compound; system; functional; remark; result
anatase TiO2 supercell of 8 formula units with 1 Ti replaced by In and 1 Li added interstitially; most stable configuration found, cell and ions fully relaxed, Cm symmetry; DD-PBE0 on r2SCAN+rVV10 geometries; not checked against measurements; calculated E_gap 3.47 eV
monoclinic (P21/c) Hf0.5Zr0.5O2 with Tm on 18.8% of the cation sites and compensating vacancies on 4.69% of the O sites; stress-free, one quasi-random Hf13Zr13Tm6O61 cell; HSE06; "not checked against measurements; 4f levels left out"; calculated E_gap (counting any defect levels) 5.22 eV
180° domain wall of (010) orientation in ZrO2 in its polar orthorhombic Pca2_1 structure; with the tetragonal pattern reversed and the polar layers shifted by half a cell, strained across the polar axis by 0% along a and +3% along b; HSE06 on r2SCAN+rVV10 geometries; not checked against measurements; "calculated E_gap (of a single domain, on the supercell's k-mesh) 5.44 eV; calculated E_gap (with the walls, on the supercell's k-mesh) 5.26 eV; valence band edge relative to the single-domain value 0.05 eV; E_c − E_c(single domain) -0.13 eV"
polar orthorhombic (Pca21) ZrO2 with La on 6.25% of the cation sites and compensating vacancies on 1.56% of the O sites; stress-free, one quasi-random Zr30La2O63 cell; HSE06 on r2SCAN+rVV10 geometries; not checked against measurements; calculated E_gap (counting any defect levels) 4.91 eV